Computed values

Calculations on O-vacancy defect near the interface between Al$_{2}$O$_{3}$ and GaN(0001) (interface 2 between GaN (N face, (000$\bar{1}$)) and amorphous Al$_{2}$O$_{3}$, 1.1 Å into the Al$_{2}$O$_{3}$, 3 Al nearest neighbours) with DFT (r2SCAN) (remark: one site in one model; one charge is only metastable; the defect moves or rebonds away from this site; not converged with the cell's size; the same calculation in HSE06 missed its lab check) yield a Fermi level position above the GaN VBM where the stable charge state changes between -1 and -2 of 3.43 eV.